{"compound": "monoclinic hafnium(IV) oxide", "system": "Mo dopant on a Hf site (Mo(Hf)), charge +1, spin 1/2, about C1 symmetry, nucleus: O with 1 Mo at 2.05 Å and 3 Hf at 2.18 to 2.29 Å, 2.05 Å from the atom with the most spin", "method": "r2SCAN on HSE06 geometries", "remark": "in a test radical the isotropic part was over 25% off the all-electron value", "isotropic ¹⁷O hyperfine coupling a [MHz]": -1.40, "axial ¹⁷O hyperfine coupling b (A∥ = a + 2b) [MHz]": -3.44}
{"compound": "α-Al2O3", "space_group": "R-3c", "system": "interstitial H next to interstitial O, charge 0, spin 1/2, about C1 symmetry, nucleus: O with 4 Al at 1.84 to 2.00 Å, 2.18 Å from the atom with the most spin", "method": "PBEsol on HSE06 geometries", "remark": "this charge is never the stable one", "isotropic ¹⁷O hyperfine coupling a [MHz]": -26.5, "axial ¹⁷O hyperfine coupling b (A∥ = a + 2b) [MHz]": -9.48, "quadrupole coupling eQVzz/h of ¹⁷O [MHz]": 1.71, "net spin on the atom (in its Voronoi cell) [electrons]": 0.055}
{"compound": "quartz (silicon(IV) oxide)", "space_group": "P3221", "system": "B-Mg pair (B(Si)–Mg(Si)), charge -2, spin 1/2, about C1 symmetry, nucleus: O with 1 B at 1.47 Å and 1 Mg at 2.00 Å, with the most spin", "method": "DD-PBE0 on HSE06 geometries", "isotropic ¹⁷O hyperfine coupling a [MHz]": -60.5, "axial ¹⁷O hyperfine coupling b (A∥ = a + 2b) [MHz]": -138, "quadrupole coupling eQVzz/h of ¹⁷O [MHz]": -15.5, "net spin on the atom (in its Voronoi cell) [electrons]": 0.928}
{"compound": "beta-Ga2O3", "space_group": "C2/m", "system": "W on Ga's site, charge +2, spin 1/2, on the Ga site with 6 O at a mean 2.00 Å, about Cs symmetry, nucleus: O with 2 Ga at 1.89 to 2.04 Å and 1 W at 1.93 Å, 1.93 Å from the atom with the most spin, mean of 2 alike", "method": "HSE06", "isotropic ¹⁷O hyperfine coupling a [MHz]": 3.57, "axial ¹⁷O hyperfine coupling b (A∥ = a + 2b) [MHz]": -7.24, "net spin on the atom (in its Voronoi cell) [electrons]": 0.049, "net p spin on the atom (in its PAW sphere) [electrons]": 0.010}
{"compound": "InGaZnO4", "space_group": "P2/m", "system": "Sn on Ga's site next to a vacancy of Ga, Ga and Zn ordered in rows, charge -1, spin 1/2, about C1 symmetry, nucleus: O with 3 In at 2.09 to 2.11 Å, 3.17 Å from the atom with the most spin", "method": "DD-PBE0 on HSE06 geometries", "remark": "this charge is never the stable one", "isotropic ¹⁷O hyperfine coupling a [MHz]": -5.39, "axial ¹⁷O hyperfine coupling b (A∥ = a + 2b) [MHz]": -4.43, "quadrupole coupling eQVzz/h of ¹⁷O [MHz]": 3.23, "net spin on the atom (in its Voronoi cell) [electrons]": 0.024}
{"compound": "zinc monoxide", "system": "Cu dopant on a Zn site (Cu(Zn)), charge 0, spin 1/2, about Cs symmetry, nucleus: O with 1 Cu at 1.89 Å and 3 Zn at 1.99 Å, 1.89 Å from the atom with the most spin", "method": "PBEsol on HSE06 geometries", "remark": "not a gapped ground state in this method; its structure isn't quite that of the measured centre", "isotropic ¹⁷O hyperfine coupling a [MHz]": -31.4, "axial ¹⁷O hyperfine coupling b (A∥ = a + 2b) [MHz]": -21.7, "quadrupole coupling eQVzz/h of ¹⁷O [MHz]": -2.26, "net spin on the atom (in its Voronoi cell) [electrons]": 0.138}